According to DFT-r2SCAN, the (110) surface of Mn2HfAl (Fm-3m) has a specific surface energy of 1.70 J/m2.
At the DFT-r2SCAN level, the (100) surface of PbMg16Hf15N32 (P-4m2) shows a specific surface energy of 1.29 J/m2.